crystal, symmetry, functional, result
Y2Ni4SnGe3, P-4m2, r2SCAN, imaginary dielectric function ε_2 (interband only) at 0.5 eV 45; imaginary dielectric function ε_2 (interband only) at 0.75 eV 33; imaginary dielectric function ε_2 (interband only) at 1 eV 23; imaginary dielectric function ε_2 (interband only) at 1.25 eV 18; imaginary dielectric function ε_2 (interband only) at 1.5 eV 16; imaginary dielectric function ε_2 (interband only) at 2 eV 13
intermetallic Y2PtCu, "Pmn2_1, No. 31", r2SCAN, imaginary dielectric function ε_2 (interband only) at 3 eV 9.8; imaginary dielectric function ε_2 (interband only) at 5 eV 6.5